Simulation summary

Compound; Space group; Theory; C45 [GPa]; C46 [GPa]; C56 [GPa]
gamma-CuMoO4; P-1; DFT-r2SCAN; 10.1; 4.0; 12.0